[G0W0@ωB97X-D3(BJ)//ωB97X-D3(BJ)] gaseous SiH3(NMe2), name: (dimethylamino)silane: ionization energy of occupied level 7, counted from the highest, degenerate levels grouped = 15.6 eV, ionization energy of occupied level 8, counted from the highest, degenerate levels grouped = 15.8 eV, ionization energy of occupied level 9, counted from the highest, degenerate levels grouped = 18.0 eV
[hybrid DFT (HSE06)] monoclinic Ga2O3, Li–H defect pair (Li_{Ga}–H_{i}), charge 0, spin 1/2, on the Ga site with 4 O at a mean 1.84 Å, about C1 symmetry, nucleus: Ga with 6 O at 1.92 to 2.08 Å, 2.0 Å from the atom with the most spin (remark: the sign means little, as η is near 1): ⁶⁹Ga quadrupole coupling constant = 9.51 MHz, EFG asymmetry parameter η = 0.93
[harmonic transition-state theory on r²SCAN+rVV10//rev-vdW-DF2] Si3H8* → SiH3SiH2SiH2* + H* step on a CoSi(100) slab with Co/Si termination and 3.2 Me-amd per nm² already adsorbed, 1.56 nm² cell, Me-amd: N,N'-dimethylacetamidinate (remark: the same calculation in rev-vdW-DF2 missed its lab check on clean surfaces' barriers; it may split as it lands; the layer has a lower arrangement that the search missed; the slab's lower magnetic state isn't used): log10(k_1/s⁻¹), forward step, T = 200 °C = 7.9, log10(k_1/s⁻¹), forward step, T = 300 °C = 8.8, log10(k_1/s⁻¹), forward step, T = 400 °C = 9.4
[hybrid DFT (HSE06)] an O vacancy holding one H in amorphous In2O3 (in cells of 150 atoms), mean over sites, Fermi level at the conduction band minimum, against ½O2 and ½H2 (remark: a learned potential made the glass; not checked against measurements): formation energy of the defect in the +1 charge state = 2.27 eV